Simulation summary

Task: estimate the r2SCAN result for interfacial F in the Rh(111)/Ti-TiN(111) coincidence interface (Ti-terminated TiN) (one solute atom per 1.00 nm², with TiN strained -0.4% and -0.4% to fit a 16:13 surface-cell match at 13.9° rotation) (remark: this method missed its lab check; an idealized interface, with no sites tried inside the TiN; the conductor would break within itself first).
Answer: change in ideal work of separation per segregant atom, Rice-Wang thermodynamic model, segregant on the Rh fracture surface (negative if embrittling) -1.46 eV and ΔW_sep (solute on the Rh fracture surface) -0.23 J m⁻²

Task: estimate the r2SCAN result for phosphorus impurity at the CSL Σ9 (221)[1-10] symmetric tilt boundary in fcc rhodium (solute coverage of one atom per 0.87 nm²) (remark: only its sign was checked against measurements; the host has moments that may be an artifact).
Answer: Rice-Wang change in work of separation per solute atom, solute at its most stable site on either fracture surface (negative if embrittling) -0.47 eV and ΔW_sep (solute at its lowest-energy fracture-surface site) -0.09 J m⁻²

Q: What does r2SCAN give for W at the Mo(110)/TiN(111) coincidence interface with Ti-terminated TiN (one solute atom per 0.98 nm², with TiN strained 0.2% and -2.7% to fit a 14:13 surface-cell match at 0.8° rotation) (remark: this method missed its lab check; an idealized interface, with no sites tried inside the TiN)?
A: The Rice-Wang embrittlement energy per solute atom, signed negative for embrittlers and positive for cohesion enhancers, solute ending up on the TiN fracture surface is 2.84 eV and the areal change in work of separation caused by the solute (negative if embrittling), solute on the TiN fracture surface is 0.46 J m⁻².

Q: What does RPBE give for S substituting for Si at the coincidence interface of C54 TiSi2(001) with Si-terminated 3C-SiC(111) (interfacial area of 0.59 nm² per solute, 3:7 surface-cell matching, rotated 10.7°, strains of 1.6% and 1% applied to SiC, a the shortest and c the longest lattice axis) (remark: the same calculation in r2SCAN missed its lab check; an idealized interface, with no sites tried inside the SiC)?
A: The Rice-Wang embrittlement energy per solute atom, signed negative for embrittlers and positive for cohesion enhancers, solute ending up on the TiSi₂ fracture surface is -1.14 eV.

Q: What does PBEsol give for substitutional S on the Cu sublattice at the Σ5 (310)/[001] STGB in θ-CuAl₂ (solute coverage of one atom per 0.91 nm²) (remark: not checked against measurements)?
A: The Rice-Wang change in work of separation per solute atom, solute at its most stable site on either fracture surface (negative if embrittling) is -1.58 eV.

Q: What does r2SCAN give for NiAl(110)/3C-SiC(111) CSL heterointerface (Si-terminated SiC) with interstitial H (one solute atom per 1.16 nm², with SiC strained 1.4% and -0.6% to fit a 10:14 surface-cell match at 10.9° rotation) (remark: this method missed its lab check; an idealized interface, with no sites tried inside the SiC)?
A: The Rice-Wang embrittlement energy per solute atom, signed negative for embrittlers and positive for cohesion enhancers, solute ending up on the NiAl fracture surface is -0.56 eV and the areal change in work of separation caused by the solute (negative if embrittling), solute on the NiAl fracture surface is -0.08 J m⁻².

Task: estimate the PBEsol result for C substituting for Si at the (131) twin boundary in C54 TiSi2 (one solute atom per 0.73 nm², with a the shortest axis and c the longest) (remark: not checked against measurements).
Answer: Rice-Wang change in work of separation per solute atom, solute at its most stable site on either fracture surface (negative if embrittling) -0.38 eV

Q: What does PBEsol give for interfacial C in the Cu(111)/Ti-TiN(111) coincidence interface (Ti-terminated TiN) (one solute atom per 0.66 nm², with TiN strained -2.4% and -2.4% to fit a 4:3 surface-cell match at 30° rotation) (remark: the same calculation in r2SCAN missed its lab check; an idealized interface, with no sites tried inside the TiN; the conductor would break within itself first)?
A: The change in ideal work of separation per segregant atom, Rice-Wang thermodynamic model, segregant on the Cu fracture surface (negative if embrittling) is 1.92 eV.

Q: What does PBEsol give for H in hcp Ru at the symmetric tilt grain boundary with boundary plane (10-12) and rotation axis [1-210] (solute coverage of one atom per 0.69 nm²) (remark: only its sign in r2SCAN was checked against measurements)?
A: The Rice-Wang embrittlement energy per solute atom, signed negative for embrittlers and positive for cohesion enhancers, solute not redistributed after cleavage is -0.67 eV.

Task: estimate the RPBE result for Zn at the Σ13 (510) symmetric tilt grain boundary about [001] in bcc Mo (solute coverage of one atom per 0.76 nm²) (remark: only its sign in r2SCAN was checked against measurements).
Answer: Rice-Wang change in work of separation per solute atom, solute at its most stable site on either fracture surface (negative if embrittling) -1.27 eV

Q: What does PBEsol give for Cl substituting for Al at the coincidence interface of Al₃Sc(111) with Ti-terminated TiN(111) (one solute atom per 0.87 nm², with TiN strained -3.4% and -3.4% to fit a 1:4 surface-cell match at 0° rotation) (remark: the same calculation in r2SCAN missed its lab check; an idealized interface, with no sites tried inside the TiN; the conductor would break within itself first)?
A: The Rice-Wang embrittlement energy per solute atom, signed negative for embrittlers and positive for cohesion enhancers, solute ending up on the TiN fracture surface is -3.18 eV.

Q: What does r2SCAN give for Cu at the coincidence-site interface formed by Ru(0001) and wurtzite-type AlN(000-1) with N termination (one solute atom per 0.76 nm², with AlN strained 0.5% and 0.5% to fit a 4:3 surface-cell match at 30° rotation) (remark: this method missed its lab check; an idealized interface, with no sites tried inside the AlN; includes a transfer of charge that parted faces wouldn't have)?
A: The Rice-Wang embrittlement energy per solute atom, signed negative for embrittlers and positive for cohesion enhancers, solute ending up on the AlN fracture surface is -0.42 eV and the areal change in work of separation caused by the solute (negative if embrittling), solute on the AlN fracture surface is -0.09 J m⁻².

Q: What does r2SCAN give for interstitial O at the tetragonal WSi₂(110)/Ti-terminated TiN(111) interface (one solute atom per 0.71 nm², with TiN strained 1.2% and 0.4% to fit a 4:9 surface-cell match at 0.2° rotation) (remark: this method missed its lab check; an idealized interface, with no sites tried inside the TiN; the conductor would break within itself first)?
A: The Rice-Wang embrittlement energy per solute atom, signed negative for embrittlers and positive for cohesion enhancers, solute ending up on the TiN fracture surface is -3.00 eV and the areal change in work of separation caused by the solute (negative if embrittling), solute on the TiN fracture surface is -0.68 J m⁻².

Q: What does RPBE give for interfacial H at coincident Ir(111)/TiN(001) (one solute atom per 1.02 nm², with TiN strained 3.6% and 0.3% to fit a 16:11 surface-cell match at 4.3° rotation) (remark: the same calculation in r2SCAN missed its lab check; an idealized interface, with no sites tried inside the TiN)?
A: The change in ideal work of separation per segregant atom, Rice-Wang thermodynamic model, segregant on the Ir fracture surface (negative if embrittling) is -0.67 eV.

Q: What does RPBE give for Al at the coincidence-site interface formed by Ru(0001) and WC-structure TaN(0001) with Ta termination (one solute atom per 1.01 nm², with TaN strained 2.2% and 2.2% to fit a 16:13 surface-cell match at 13.9° rotation) (remark: the same calculation in r2SCAN missed its lab check; an idealized interface, with no sites tried inside the TaN; the conductor would break within itself first)?
A: The Rice-Wang embrittlement energy per solute atom, signed negative for embrittlers and positive for cohesion enhancers, solute ending up on the TaN fracture surface is 0.42 eV.

Q: What does r2SCAN give for B-doped Σ3 (111)[1-10] symmetric tilt grain boundary of fcc Ir (solute coverage of one atom per 0.77 nm²) (remark: only its sign was checked against measurements)?
A: The Rice-Wang embrittlement energy per solute atom, signed negative for embrittlers and positive for cohesion enhancers, solute not redistributed after cleavage is -0.53 eV and the solute-induced change in work of separation, without solute migration to a more stable surface site is -0.11 J m⁻².

Q: What does rev-vdW-DF2 give for interstitial O at the coincidence interface of tetragonal MoSi2(110) with two sheets of graphene (1 solute per 0.71 nm², 4:13 surface-cell coincidence, twist 13.9°, graphene strain 2.1% and 1.8%) (remark: the same calculation in r2SCAN missed its lab check; an idealized interface, with no sites tried inside the graphene)?
A: The Rice–Wang ΔW_sep per solute atom (solute on the graphene fracture surface, < 0 if embrittling) is 3.93 eV.

Task: estimate the r2SCAN result for Al at the Rh(111)/α-quartz SiO₂(0001) coincidence interface with O-terminated SiO₂ (one solute atom per 0.81 nm², with SiO₂ strained -1.5% and -1.5% to fit a 13:4 surface-cell match at 13.9° rotation) (remark: this method missed its lab check; an idealized interface, with no sites tried inside the SiO2; a lower, rearranged form isn't counted; the host has moments that may be an artifact; the fracture surfaces are metastable; the bare oxygen-rich face may have a lower form).
Answer: change in ideal work of separation per segregant atom, Rice-Wang thermodynamic model, segregant on the Rh fracture surface (negative if embrittling) 1.66 eV and ΔW_sep (solute on the Rh fracture surface) 0.33 J m⁻²

Task: estimate the RPBE+D4 result for interstitial H at the coincidence interface of Pnma NiSi(010) with two sheets of graphene (1 solute per 1.13 nm², 4:21 surface-cell coincidence, twist 12.6°, graphene strain 2.4% and 1%) (remark: the same calculation in r2SCAN missed its lab check; an idealized interface, with no sites tried inside the graphene).
Answer: Rice–Wang ΔW_sep per solute atom (solute on the graphene fracture surface, < 0 if embrittling) 1.93 eV

Task: estimate the PBEsol result for Ru substituting for Al at the Σ3 (111)[1-10] symmetric tilt grain boundary in CsCl-type IrAl (one solute atom per 0.62 nm²) (remark: not checked against measurements; the fracture surfaces are metastable).
Answer: Rice-Wang embrittlement energy per solute atom, signed negative for embrittlers and positive for cohesion enhancers, solute not redistributed after cleavage 1.16 eV

Task: estimate the PBEsol result for P at the coincidence interface of Mo(110) with O-terminated α-quartz SiO2(0001) (one solute atom per 1.19 nm², matched at 17:6 surface cells, rotated by 4.7°, SiO2 strained by -0.9% and -4.3%) (remark: the same calculation in r2SCAN missed its lab check; an idealized interface, with no sites tried inside the SiO2; the partner has distorted; the conductor would break within itself first; the fracture surfaces are metastable; the bare oxygen-rich face may have a lower form).
Answer: change in ideal work of separation per segregant atom, Rice-Wang thermodynamic model, segregant on the Mo fracture surface (negative if embrittling) -1.87 eV

Task: estimate the r2SCAN result for P_Si at the (112)[1-10] symmetric tilt grain boundary in C11b WSi₂ (solute coverage of one atom per 0.82 nm²) (remark: not checked against measurements).
Answer: Rice-Wang change in work of separation per solute atom, solute at its most stable site on either fracture surface (negative if embrittling) -0.49 eV, ΔW_sep (solute at its lowest-energy fracture-surface site) -0.10 J m⁻² and E(solute at its most stable site on either fracture surface) − E(solute substituted in bulk WSi₂) -1.40 eV

Q: What does RPBE give for Ag substituting for Al at the Σ5 (310)[001] symmetric tilt grain boundary in CsCl-type RuAl (one solute atom per 0.84 nm²) (remark: not checked against measurements)?
A: The Rice-Wang change in work of separation per solute atom, solute at its most stable site on either fracture surface (negative if embrittling) is -0.28 eV.

Q: What does r2SCAN give for carbon at the coincidence-site-lattice interface between ruthenium (0001) and titanium (0001) (Γ = 1/1.01 atoms/nm², 16:13 interface supercell, twisted by 13.9°, Ti lattice strained 2.2% and 2.2%) (remark: this method missed its lab check; an idealized interface, with no sites tried inside the Ti; a lower, rearranged form isn't counted; the conductor would break within itself first)?
A: The change in ideal work of separation per segregant atom, Rice-Wang thermodynamic model, segregant on the Ti fracture surface (negative if embrittling) is -0.32 eV and the ΔW_sep (solute on the Ti fracture surface) is -0.05 J m⁻².